Computed values

## neutral complex [Ag(C<sub>2</sub>H<sub>4</sub>NO<sub>2</sub>)(H<sub>2</sub>O)<sub>3</sub>] in water, distorted seesaw, singlet, ligand bound by 1 amine N; ligand, in any protonation state: glycinate
ωB97M-V/SMD//B3LYP-D4 with no outer waters results
Wiberg bond order between silver and the ligand's amine nitrogen: 0.27
lowest Ag–H2O bond order (Wiberg): 0.04
largest Ag–O(water) Wiberg bond index: 0.15